With PBEsol, we obtain for Mo4AlS8 (I-4m2, #119) a density of states within about 0.4 eV of the Fermi level of 0.522 states/eV per atom.
With PBEsol, we obtain for YRh5 (P6/mmm) a density of states within about 0.4 eV of the Fermi level of 1.233 states/eV per atom.
Calculations on a Sb-on-Si substitution in ordered TiSi0.5Ge0.5 (Pmma, #51) (12.5% Sb) with PBEsol yield a density of states within about 0.4 eV of the Fermi level of 0.731 states/eV per atom.
Calculations on TaTiRu3Co3 (P4mm, #99) with optB88-vdW yield a density of states within about 0.4 eV of the Fermi level of 1.206 states/eV per atom.
Calculations on a neutral H interstitial in Pt (Fm-3m) (27-atom cell) with vdW-DF2 yield a density of states within about 0.4 eV of the Fermi level of 1.470 states/eV per atom.
With LDA, we obtain for a Cl-on-C substitution in TiWC2 (R-3m, #166) (1 in 26) a density of states within about 0.4 eV of the Fermi level of 0.319 states/eV per atom.
With vdW-DF-cx, we obtain for ordered BeSiAs1.5P0.5 (Pm, #6) a density of states within about 0.4 eV of the Fermi level of 0.071 states/eV per atom and an energy of mixing from BeSiP2 and BeSiAs2 in the R3m structure of 16.14 meV/atom.
Calculations on a C-on-N substitution in Ga2NP (P3m1, #156) (25% C) with PBE yield a density of states within about 0.4 eV of the Fermi level of 0.113 states/eV per atom.
With PBE, we obtain for a neutral vacant Li site in Li2LaAl (Fm-3m, #225) (32-atom cell) a density of states within about 0.4 eV of the Fermi level of 0.516 states/eV per atom.
Calculations on a neutral Sn antisite on the Ge site in ordered Ge0.5SiSn0.5C (P3m1, #156) (24-atom cell) with PBE yield a density of states within about 0.4 eV of the Fermi level of 0.171 states/eV per atom.
Calculations on Pt3TeSe5 (P3m1, #156) with r²SCAN yield a density of states within about 0.4 eV of the Fermi level of 0.255 states/eV per atom.
Calculations on CrSi2 (I4/mmm, #139) with PBEsol yield a density of states within about 0.4 eV of the Fermi level of 0.176 states/eV per atom.
Calculations on a B-on-C substitution (site 2 of 3) in ordered Ta0.8Nb0.2C (R-3m, #166) (20% B) with PBEsol yield a density of states within about 0.4 eV of the Fermi level of 0.318 states/eV per atom.
Calculations on a Li-on-Cu substitution in CuS (P42/mmc, #131) (1 in 16) with r2SCAN+rVV10 yield a density of states within about 0.4 eV of the Fermi level of 0.358 states/eV per atom.
With PBEsol, we obtain for neutral C at an interstitial site in NaMg4Sc (F-43m, #216) (24-atom cell) a density of states within about 0.4 eV of the Fermi level of 0.748 states/eV per atom.
Calculations on a Ga-on-Si substitution in A15 Cr3Si (1 in 8) with LAK yield a density of states within about 0.4 eV of the Fermi level of 0.633 states/eV per atom.
Calculations on B substituting for N in Ti2HfCN2 (I4/mmm) (1 in 10) with r²SCAN yield a density of states within about 0.4 eV of the Fermi level of 0.314 states/eV per atom.
With PBEsol, we obtain for a B-on-N substitution in Ti2AlN MAX phase (1 in 8) a density of states within about 0.4 eV of the Fermi level of 0.435 states/eV per atom.
With PBE, we obtain for a neutral In vacancy (next to 3 N and 1 P) in In2NP (R3m) (28-atom cell) a density of states within about 0.4 eV of the Fermi level of 0.340 states/eV per atom.
Calculations on Sc substituting for Ti (site 1 of 2) in Ti3VO8 (Cmmm) (1 in 6) with PBEsol (remark: doubtful) yield a density of states within about 0.4 eV of the Fermi level of 0.205 states/eV per atom and a spin polarisation near the Fermi level of 68.59 %.
Calculations on the WN(10-10) surface (P63/mmc, #194) (9.8 Å film) with PBE yield a density of states within about 0.4 eV of the Fermi level of 0.467 states/eV per atom.
Calculations on a S-on-P substitution in Pd3In2PCl (R3m, #160) (1 in 4) with PBEsol yield a density of states within about 0.4 eV of the Fermi level of 0.404 states/eV per atom.
Calculations on Ta substituting for Ti in C54 TiGe2 (Fddd) (12.5% Ta) with PBEsol yield a density of states within about 0.4 eV of the Fermi level of 0.347 states/eV per atom.
With r²SCAN, we obtain for a Hg-on-Si substitution in full-Heusler Co2MnSi (1 in 8) a density of states within about 0.4 eV of the Fermi level of 0.353 states/eV per atom, a net spin moment of the cell of 38.17 μB and a largest spin moment on one atom of 3.130 μB.